Calculations on monoclinic (P21/c) Hf0.5Zr0.5O2 with La on 6.25% of cation sites and Cl on 3.12% of anion sites (fully relaxed, single Hf15Zr15La2O62Cl2 SQS) with HSE06 on r2SCAN+rVV10 geometries (remark: not checked against measurements) yield a highest filled level relative to the polar Pca21 phase's (aligned at the anions) of -0.07 eV and a lowest empty level relative to the polar Pca21 phase's (aligned at the anions) of -0.16 eV.
Calculations on monoclinic (P21/c) HfO2 with N on 3.12% of the anion sites and F on 3.12% of the anion sites (stress-free, Hf32O60N2F2 cell) with HSE06 on r2SCAN+rVV10 geometries (remark: not checked against measurements) yield a highest filled level relative to the polar Pca21 phase's (aligned at the anions) of 0.00 eV and a lowest empty level relative to the polar Pca21 phase's (aligned at the anions) of -0.31 eV.
Calculations on vacancy-compensated Pr-doped Hf0.5Zr0.5O2 (monoclinic, P21/c) with 6.25% Pr on cation sites and 1.56% vacancies on O sites (fully relaxed, single Hf15Zr15Pr2O63 SQS) with HSE06 on r2SCAN+rVV10 geometries (remark: not checked against measurements; 4f levels left out) yield a highest filled level relative to the polar Pca21 phase's (aligned at the anions) of 0.01 eV and a lowest empty level relative to the polar Pca21 phase's (aligned at the anions) of 0.24 eV.
Calculations on the antipolar Pbca phase of HfO2 with Mg and W substituted on 3.12% and 3.12% of the cation sites, respectively (fully relaxed, single Hf30MgWO64 SQS) with HSE06 on r2SCAN+rVV10 geometries (remark: not checked against measurements) yield a highest filled level relative to the polar Pca21 phase's (aligned at the anions) of -0.14 eV and a lowest empty level relative to the polar Pca21 phase's (aligned at the anions) of -0.04 eV.
Calculations on antipolar orthorhombic (Pbca) Hf0.5Zr0.5O2 with Li on 6.25% of the cation sites and compensating vacancies on 4.69% of the O sites (stress-free, one quasi-random Hf15Zr15Li2O61 cell) with HSE06 on r2SCAN+rVV10 geometries (remark: not checked against measurements; the polar phase is strongly distorted) yield a highest filled level relative to the polar Pca21 phase's (aligned at the anions) of -0.10 eV and a lowest empty level relative to the polar Pca21 phase's (aligned at the anions) of -0.23 eV.
Calculations on antipolar orthorhombic (Pbca) HfO2 with La on 12.5% of the cation sites and compensating vacancies on 3.12% of the O sites, with the dopants filling adjacent cation planes in turn, normal to the polar phase's a axis (stress-free, Hf28La4O62 cell) with HSE06 on r2SCAN+rVV10 geometries (remark: not checked against measurements) yield a highest filled level relative to the polar Pca21 phase's (aligned at the anions) of 0.07 eV and a lowest empty level relative to the polar Pca21 phase's (aligned at the anions) of 0.35 eV.
Calculations on non-polar orthorhombic (Pbcn) Hf0.5Zr0.5O2 with Ba on 3.12% of the cation sites and Ta on 6.25% of the cation sites (stress-free, one quasi-random Zr15Hf14Ta2BaO64 cell) with HSE06 on r2SCAN+rVV10 geometries (remark: not checked against measurements) yield a highest filled level relative to the polar Pca21 phase's (aligned at the anions) of -0.36 eV and a lowest empty level relative to the polar Pca21 phase's (aligned at the anions) of 0.28 eV.
Calculations on Ho-doped tetragonal (P42/nmc) Hf0.5Zr0.5O2 with Ho on 12.5% of cation sites and compensating vacancies on 3.12% of O sites (fully relaxed, single Hf14Zr14Ho4O62 SQS) with HSE06 on r2SCAN+rVV10 geometries (remark: not checked against measurements; 4f levels left out) yield a highest filled level relative to the polar Pca21 phase's (aligned at the anions) of -0.07 eV and a lowest empty level relative to the polar Pca21 phase's (aligned at the anions) of 0.27 eV.
Calculations on t-HfO2 (space group P42/nmc) with 3.12% Sr on cation sites, 1.56% compensating V_O and 3.12% uncompensated V_O, each per O site (fully relaxed, single Hf31SrO61 SQS) with HSE06 on r2SCAN+rVV10 geometries (remark: not checked against measurements; the tetragonal cell is distorted, and is tetragonal only on average) yield a highest filled level relative to the polar Pca21 phase's (aligned at the anions) of 0.80 eV and a lowest empty level relative to the polar Pca21 phase's (aligned at the anions) of 0.20 eV.
Calculations on t-Hf0.5Zr0.5O2 (space group P42/nmc) with 6.25% La on cation sites, 1.56% compensating V_O and 3.12% uncompensated V_O, each per O site (fully relaxed, single Hf15Zr15La2O61 SQS) with HSE06 on r2SCAN+rVV10 geometries (remark: not checked against measurements; the tetragonal cell is distorted, and is tetragonal only on average) yield a highest filled level relative to the polar Pca21 phase's (aligned at the anions) of -0.45 eV and a lowest empty level relative to the polar Pca21 phase's (aligned at the anions) of 0.50 eV.
Calculations on the antipolar Pbca phase of ZrO2 with Mg and Mo substituted on 3.12% and 3.12% of the cation sites, respectively (fully relaxed, single Zr30MgMoO64 SQS) with HSE06 on r2SCAN+rVV10 geometries (remark: not checked against measurements) yield a highest filled level relative to the polar Pca21 phase's (aligned at the anions) of -0.15 eV and a lowest empty level relative to the polar Pca21 phase's (aligned at the anions) of -0.03 eV.
Calculations on t-phase HfO2 (space group P42/nmc) with 9.38 cation% Sc and 9.38 cation% V (fully relaxed, single Hf26Sc3V3O64 SQS) with HSE06 on r2SCAN+rVV10 geometries (remark: not checked against measurements; the tetragonal cell is distorted, and is tetragonal only on average) yield a highest filled level relative to the polar Pca21 phase's (aligned at the anions) of -0.07 eV and a lowest empty level relative to the polar Pca21 phase's (aligned at the anions) of 0.53 eV.
Calculations on Y-W co-doped Pbcn HfO2 (12.5 cat.% Y, 6.25 cat.% W) (fully relaxed, single Hf26Y4W2O64 SQS) with HSE06 on r2SCAN+rVV10 geometries (remark: not checked against measurements) yield a highest filled level relative to the polar Pca21 phase's (aligned at the anions) of -0.25 eV and a lowest empty level relative to the polar Pca21 phase's (aligned at the anions) of 0.26 eV.